{"compound": "δ-Ni₂Al₃", "system": "Co_Ni center, 1 in 18", "method": "PET-OMat-S (machine-learned potential)", "substitution energy [eV]": 0.37}
{"compound": "Zr₃Ge₂", "space_group": "P4/mbm", "system": "Hf_Zr center (4-fold site), 1 in 18", "method": "OFR2", "density of states within about 0.4 eV of the Fermi level [states/eV per atom]": 0.715}
{"compound": "K₃F₂Br", "space_group": "Immm", "method": "HSEsol", "calculated smallest direct gap [eV]": 5.743}
{"compound": "AlBaBO₃F₂", "space_group": "P6̄2c", "system": "Sn_Al center, 1 in 6", "method": "r2SCAN", "lattice constant a [Å]": 4.930, "lattice constant c [Å]": 9.462, "mean distance from the doped site to its 5 nearest neighbours [Å]": 2.116, "change in volume per atom [%]": 2.759}
{"compound": "AgAu₃Pd₃", "space_group": "P6₃/m", "system": "neutral Ag_Pd center, 28-atom cell", "method": "HSE06", "remark": "doubtful: the average over energy may be far from the value at the Fermi level itself, and can even change the other way", "density of states within about 0.4 eV of the Fermi level [states/eV per atom]": 0.258}
{"compound": "AlCo₄Mn₂Ge", "space_group": "R3̄m", "system": "Fe_Mn center, 1 in 8", "method": "PBEsol+DMFT", "largest lasting moment of a d shell in the paramagnet [μB]": 3.315, "largest instantaneous moment of a d shell [μB]": 3.516}
{"compound": "Hf4Zr2C3N3", "space_group": "Pmm2", "system": "neutral Hf vacancy (site 1 of 4), 24-atom cell, from the pure elements", "method": "PBEsol", "formation energy [eV]": 6.83}
{"compound": "Ga₂RuCa", "space_group": "R3̄m", "system": "neutral V_Ca center, 32-atom cell, from the pure elements", "method": "r2SCAN", "formation energy [eV]": 3.24}